{"formula": "C32H22CuN8O4S4", "sg": "P1", "xc": "r2SCAN+rVV10", "hole mass mh at 14 degrees from [011] [mₑ]": 7.6, "hole mass mh at 6 degrees from [01−1] [mₑ]": 14}